{"compound": "H interstitial in amorphous In-Ga-Zn-O (In:Ga:Zn = 2:1:1)", "method": "DD-PBE0", "remark": "a learned potential made the glass; not checked against measurements; only 8 of 32 sites gave a value; in r2SCAN it would probably ionise first at some sites; a larger cell would probably lower r2SCAN's barrier at most sites", "σ_sites of the minimum single-hop barrier for H moving from a metal to a hydroxyl, q = -1 [eV]": 0.33}
{"compound": "MgCu2", "space_group": "Fd-3m", "method": "DFT-HSE06", "remark": "not checked against measurements", "combined area of the spin-up and spin-down Fermi surfaces [Å⁻²]": 39.6, "⟨v_F⟩ [×10⁵ m/s]": 12.2, "electronic density of states at the Fermi energy, N(E_F) [states/(eV atom)]": 0.308}
{"compound": "one Ag atom on suspended graphene with a V2 defect whose 4 dangling-bond atoms are exchanged alternately for N and O", "system": "at the top of the penetration barrier", "method": "r²SCAN+rVV10", "atom-to-midplane distance of the sheet [angstrom]": 0.00, "Bader partial charge of silver [e]": 0.63, "Hirshfeld spin moment of Ag [μB]": 0.00, "M_tot [μB]": 0, "distance of closest approach between Ag and N atoms [angstrom]": 2.00, "distance of closest approach between Ag and O atoms [angstrom]": 2.25}
{"compound": "monolayer SnTe in the SnS structure", "system": "at +4% strain along the armchair axis with the other axis held, in a form with the cell's two metals shifted opposite ways, on the polar form's lattice", "method": "r²SCAN+rVV10", "remark": "not checked against measurements", "total energy minus that of the polar form [meV per 4-atom cell]": 67.68}